Computed values

[PBE+U] Eu₅BGe₃ (P6₃/mcm): lattice parameter a = 9.306 Å, c lattice constant = 6.763 Å